With harmonic transition-state theory on r2SCAN+rVV10//rev-vdW-DF2, we obtain for the reaction MoO2F2* → MoOF2* + O* on Mo(110) precovered with 10.7 NH per nm² (1.12 nm² cell) (remark: the same calculation in rev-vdW-DF2 missed its lab check on clean surfaces' barriers; the barrier may be too high, as the path starts above the reactants' lowest state; the saddle has no imaginary mode on a rigid slab; the layer rearranges into a higher form than its reference, and a lower one may exist; the saddle is mainly another motion than the bond's breaking; may be too fast, as any rise to the separated fragments isn't counted) a log10(reaction probability per collision from the gas) at 300 °C, site blocking by the layer ignored of 0.0.
Calculations on the reaction CH3CH2I* → CH2CH2I* + H* on Rh(111) precovered with 1.3 hfac per nm² (1.57 nm² cell, hfac: hexafluoroacetylacetonate) with harmonic transition-state theory on optB88-vdW//rev-vdW-DF2 (remark: the same calculation in rev-vdW-DF2 missed its lab check on clean surfaces' barriers; any barrier to entering the layer is left out; further bonds break past the saddle) yield a log10(reaction probability per collision from the gas) at 300 °C, site blocking by the layer ignored of 0.0.
With harmonic transition-state theory on rev-vdW-DF2, we obtain for bond scission in Co(CH2CHCH2)(CO)3* to give Co(CH2CHCH2)(CO)2* and CO* on Si-terminated CoSi2(111) with a pre-existing H adlayer of 8.1 atoms per nm² (slab area 1.49 × 10⁻¹⁴ cm² per cell) (remark: this method missed its lab check on clean surfaces' barriers; the layer has a lower arrangement that the search missed; any barrier to entering the layer is left out; may be too fast, as any rise to the separated fragments isn't counted) a log10(reaction probability per collision from the gas) at 300 °C, site blocking by the layer ignored of 0.0.
Calculations on the reaction NbCl5* → NbCl4* + Cl* on Si-terminated NbSi2(10-12) precovered with 3.3 N(CH3)2 per nm² (1.53 nm² cell) with harmonic transition-state theory on RPBE//rev-vdW-DF2 (remark: the saddle has no imaginary mode on a rigid slab; the surface itself rearranges; the layer rearranges into a higher form than its reference, and a lower one may exist; the search may have missed a lower arrangement of the layer; may be too fast, as any rise to the separated fragments isn't counted) yield a log10(reaction probability per collision from the gas) at 300 °C, site blocking by the layer ignored of -18.8.
With harmonic transition-state theory on rev-vdW-DF2, we obtain for the reaction Al(CH3)2Cl* → Al(CH3)Cl* + CH3* on Al-terminated θ-CuAl2(001) precovered with 3.8 (Cp) per nm² (slab area 1.83 × 10⁻¹⁴ cm² per cell) (remark: this method missed its lab check on clean surfaces' barriers; the barrier may be far too high, as the path may not begin at the reactant's lowest pose; the layer rearranges into a higher form than its reference, and a lower one may exist; the search may have missed a lower arrangement of the layer; may be too fast, as any rise to the separated fragments isn't counted) a log10(reaction probability per collision from the gas) at 300 °C, site blocking by the layer ignored of -12.9.
Calculations on the reaction Ru(chd)(CO)3* → Ru(chd)(CO)2* + CO* on Al-terminated RuAl(100) precovered with 1.9 CH3CH(CH2)CH3 per nm² (1.61 nm² cell, chd: 1,3-cyclohexadiene) with harmonic transition-state theory on rev-vdW-DF2 (remark: this method missed its lab check on clean surfaces' barriers; any barrier to entering the layer is left out; DFT didn't follow the whole path; may be too fast, as any rise to the separated fragments isn't counted) yield a log10(reaction probability per collision from the gas) at 300 °C, site blocking by the layer ignored of 0.0.
Calculations on the surface reaction H2O2_ads → OOH_ads + H_ads on Ir(111) with 2.9 × 10¹⁴ cm⁻² of preadsorbed CH2CHCH2 (slab area 1.03 × 10⁻¹⁴ cm² per cell) with harmonic transition-state theory on r2SCAN+rVV10//rev-vdW-DF2 (remark: the same calculation in rev-vdW-DF2 missed its lab check on clean surfaces' barriers; any barrier to entering the layer is left out) yield a log10(reaction probability per collision from the gas) at 300 °C, site blocking by the layer ignored of -0.6.
With harmonic transition-state theory on rev-vdW-DF2, we obtain for the dissociation of adsorbed RuH2(PF3)4 into adsorbed RuH(PF3)4 and adsorbed H on the Ru/Si-terminated (110) surface of CsCl-type RuSi (remark: this method missed its lab check on barriers) a log₁₀ of the surface reaction probability per collision from the gas phase at 300 °C of -0.9.
With harmonic transition-state theory on optB88-vdW//rev-vdW-DF2, we obtain for the reaction Si2Cl6* → SiCl2SiCl3* + Cl* on Ni-terminated δ-Ni2Si(100) (axes b < a < c) precovered with 1.9 CH2CHCH2 per nm² (slab area 1.05 × 10⁻¹⁴ cm² per cell) (remark: the same calculation in rev-vdW-DF2 missed its lab check on clean surfaces' barriers; any barrier to entering the layer is left out; the saddle is mainly another motion than the bond's breaking; may be too fast, as any rise to the separated fragments isn't counted) a log10(reaction probability per collision from the gas) at 300 °C, site blocking by the layer ignored of 0.0.
Calculations on the reaction SiHCl3* → SiHCl2* + Cl* on Si-terminated MnP-type RhSi(011) (axes b < a < c) precovered with 3.8 PF3 per nm² (slab area 1.58 × 10⁻¹⁴ cm² per cell) with harmonic transition-state theory on RPBE//rev-vdW-DF2 (remark: may be too fast, as any rise to the separated fragments isn't counted) yield a log10(reaction probability per collision from the gas) at 300 °C, site blocking by the layer ignored of -26.4.
With harmonic transition-state theory on RPBE//rev-vdW-DF2, we obtain for AlH(CH3)2* → Al(CH3)2* + H* on Cl-precovered Al/Ir-terminated IrAl(110) (7.8 Cl/nm²) (slab area 1.02 × 10⁻¹⁴ cm² per cell) (remark: the saddle has no imaginary mode on a rigid slab; the layer rearranges into a higher form than its reference, and a lower one may exist; any barrier to entering the layer is left out; the saddle is mainly another motion than the bond's breaking) a log10(reaction probability per collision from the gas) at 300 °C, site blocking by the layer ignored of -3.0.
With harmonic transition-state theory on rev-vdW-DF2, we obtain for the reaction H2O* → OH* + H* on Ru(10-15) precovered with 1.2 DMBD per nm² (1.69 nm² cell, dmbd: 2,3-dimethylbutadiene) (remark: this method missed its lab check on clean surfaces' barriers; any barrier to entering the layer is left out) a log10(reaction probability per collision from the gas) at 300 °C, site blocking by the layer ignored of 0.0.
Calculations on Ti(CH3)Cl3(ads) → Ti(CH2)Cl3(ads) + H(ads) on Al-terminated Al3Ti(110), CH3-precovered at 7.1 nm⁻² (slab area 1.4 × 10⁻¹⁴ cm² per cell) with harmonic transition-state theory on RPBE//rev-vdW-DF2 (remark: the layer has a lower arrangement that the search missed; the layer rearranges into a higher form than its reference, and a lower one may exist; the search may have missed a lower arrangement of the layer; the layer is metastable; a lower path may have been missed; may be too fast, as any rise to the separated fragments isn't counted) yield a log10(reaction probability per collision from the gas) at 300 °C, site blocking by the layer ignored of -34.9.
Calculations on the reaction Ti(N(CH3)2)2Cl2* → Ti(N(CH3)2)2Cl* + Cl* on Si-terminated C54-TiSi2(111) precovered with 13.9 H per nm² (1.36 nm² cell) with harmonic transition-state theory on r2SCAN+rVV10//rev-vdW-DF2 (remark: the same calculation in rev-vdW-DF2 missed its lab check on clean surfaces' barriers; the surface itself rearranges; may include a further rebuilding of the surface; any barrier to entering the layer is left out; may be too fast, as any rise to the separated fragments isn't counted) yield a log10(reaction probability per collision from the gas) at 300 °C, site blocking by the layer ignored of -10.0.
With harmonic transition-state theory on r2SCAN+rVV10//rev-vdW-DF2, we obtain for the reaction Al(CH3CH(CH2)CH3)3* → Al(CH3CH(CH2)CH3)2* + CH3CH(CH2)CH3* on Al/Sc-terminated Al3Sc(111) precovered with 2.5 CH3CH(CH2)CH3 per nm² (slab area 2.03 × 10⁻¹⁴ cm² per cell) (remark: the same calculation in rev-vdW-DF2 missed its lab check on clean surfaces' barriers; any barrier to entering the layer is left out; may be too fast, as any rise to the separated fragments isn't counted) a log10(reaction probability per collision from the gas) at 300 °C, site blocking by the layer ignored of -0.6.
With harmonic transition-state theory on rev-vdW-DF2, we obtain for the reaction Co(acac)2* → Co(acac)* + acac* on Co/Si-terminated CoSi(100) precovered with 3.8 I per nm² (1.56 nm² cell, acac: acetylacetonate) (remark: this method missed its lab check on clean surfaces' barriers; the surface itself rearranges; the search may have missed a lower arrangement of the layer; a lower path may have been missed; only an estimate, as no saddle converged; may be too fast, as any rise to the separated fragments isn't counted) a log10(reaction probability per collision from the gas) at 300 °C, site blocking by the layer ignored of 0.0.